Calculated properties

Formula  Symmetry  Functional  Result
Li3LaY2Se6  C2/m  r2SCAN  V/N 24.2 Å^3/atom
Y3Ni4Sn4  Immm, No. 71  r2SCAN  NN Ni–Sn separation 2.44 Å; NN Y–Ni separation 3.08 Å
Ba2Ag3In4Ga  P-4m2, No. 115  r2SCAN  bare conduction-electron plasma energy Ep 4.47 eV; smallest principal value of unscreened ħω_p 3.14 eV; lowest bulk plasmon energy 10.12 eV; localized surface plasmon resonance quality factor −ε1/ε2 at 633 nm 0.89; total solar absorptance of an opaque surface 35 %; daylight transmittance of a 10 nm film 38 %
graftonite Fe3(PO4)2  -  HSE06  calculated smallest direct band-gap energy Eg,dir 3.82 eV
Mn5Rh6Al  Immm  r2SCAN  NN Rh–Al separation 2.59 Å; NN Mn–Rh separation 2.61 Å
BaCe2MnN4  Cmcm, No. 63  HSE06  calculated smallest direct band-gap energy Eg,dir 1.13 eV
MgHg2S3  Imm2, No. 44  r²SCAN+rVV10 shifted to the HSE06 gap  static refractive index n(0) 2.49; optical dielectric constant 6.19; optical constant n at 589 nm 2.72; birefringence Δn at long wavelengths 0.032; 589 nm birefringence 0.038; energy at which direct absorption first reaches 1 per micrometre 1.60 eV
EuNiIO6  P312, No. 149  r2SCAN  calculated band gap of the insulating spin channel 2.67 eV